r²SCAN shifted to the HSE06 gap gives K3Mg2PaS6 in C2/m a refractive index at 589 nm (perpendicular to the ab plane) of 2.13, a refractive index at 589 nm (along b) of 2.24 and a refractive index at 589 nm (along a) of 2.25.
r²SCAN shifted to the HSE06 gap gives Na2LiAuSe2 in Ibam a refractive index at 589 nm (along a) of 2.41, a refractive index at 589 nm (along b) of 2.29 and a refractive index at 589 nm (along c) of 2.19.
r²SCAN shifted to the HSE06 gap gives Li3Al2RhO6 in C2/m a refractive index at 589 nm (perpendicular to the ab plane) of 1.85, a refractive index at 589 nm (along a) of 1.98 and a refractive index at 589 nm (along b) of 1.98.
r²SCAN shifted to the HSE06 gap gives trigonal CsTlPbF6 in P312, no. 149 a refractive index at 589 nm (across c) of 1.59 and a refractive index at 589 nm (along c) of 1.53.
r²SCAN+rVV10 shifted to the HSE06 gap predicts that orthorhombic Rb2PtS2 in Immm, no. 71 has a refractive index at 589 nm (along a) of 2.72, a refractive index at 589 nm (along b) of 2.33 and a refractive index at 589 nm (along c) of 2.04.
r²SCAN+U shifted to the HSE06 gap gives monoclinic FeP3O11 in C2/c, no. 15 a refractive index at 589 nm (at 32° from c) of 1.60, a refractive index at 589 nm (along b) of 1.64 and a refractive index at 589 nm (at 51° from a) of 1.72.
r²SCAN+rVV10 shifted to the HSE06 gap gives triclinic C6H8Na2O11S2 in P-1, no. 2 a refractive index at 589 nm (at 17° from a) of 1.56, a refractive index at 589 nm (at 16° from c) of 1.81 and a refractive index at 589 nm (at 14° from b) of 1.85.
r²SCAN shifted to the HSE06 gap predicts that tetragonal Nb2Rh2GaBi in I-42d, no. 122 has a refractive index at 589 nm (across c) of 6.43 and a refractive index at 589 nm (along c) of 5.92.